First-principles data

SevenNet-l3i5 (machine-learned potential) predicts that BaPd4O8 (No. 166) has a volume of 16.2 Å³/atom. PBEsol predicts that CuAlF4 (No. 215) has a volume of 13.6 Å³/atom.